Compound; Symmetry; System; Theory; Result
TaV2 Laves phase; Fd-3m; -; r2SCAN meta-GGA; "total DOS at the Fermi energy calculated with SOC 1.39 per eV per atom; cohesive energy Ec including the spin-orbit interaction 5.72 eV atom⁻¹"
Se4 Si1 Sr2; Ama2; T/K = 300; r2SCAN+rVV10; "median MFP of heat-carrying phonons 7.2 nm; median heat-carrier speed 1.6 km/s; median lifetime of heat-carrying phonons 4.6 ps"